Calculated properties

substrate-free HfO2 film with a thickness of 3 cation layers, cut parallel to the (001) plane of the polar Pca21 crystal, c as the polar axis, 1×2 slab, 1 O²⁻ removed from the negative side and placed on the positive side in each 52 Å² cell | r2SCAN on r2SCAN+rVV10 geometries (remark: not checked against measurements) | ΔE_bulk of the parent phase relative to the m-phase (P21/c) 61.7 meV per cation
unsupported (110) nanosheet comprising 2 cationic layers of t-ZrO2 (P42/nmc), Miller indices based on a 3.6 × 3.6 × 5.2 Å unit cell, in-plane lattice constants relaxed with symmetry imposed, areas taken before relaxation, unpassivated | PBEsol on r2SCAN+rVV10 geometries (remark: not checked against measurements) | ΔE_bulk of the parent phase relative to the m-phase (P21/c) 78.7 meV per cation